DFT results

Task: estimate the r2SCAN result for Ag<sub>4</sub>AlMg<sub>2</sub>Sr (space group No. 166).
Answer: volume 21.5 Å³/atom

Q: What does r²SCAN+rVV10 give for ordered Hg<sub>0.8</sub>Zn<sub>0.2</sub>Te (space group No. 160)?
A: The interband imaginary permittivity ε″ at 0.5 eV is 3.3, the interband imaginary permittivity ε″ at 0.75 eV is 3.4, the interband imaginary permittivity ε″ at 1 eV is 3.1, the interband imaginary permittivity ε″ at 1.25 eV is 3.8, the interband imaginary permittivity ε″ at 1.5 eV is 4.6 and the interband imaginary permittivity ε″ at 2 eV is 11.